Computed values

PBEsol gives KNa2Pb2Cl8 (P-1) (remark: doubtful: it relaxed to a cell whose proportions differ from the given one's by over 8%) a theoretical band gap Eg of 0.00 eV.

HSE06 gives ScNb2B6 (10-10) (P6/mmm, hexagonal) (film 9.3 angstroms in thickness) a theoretical band gap Eg of 0.00 eV.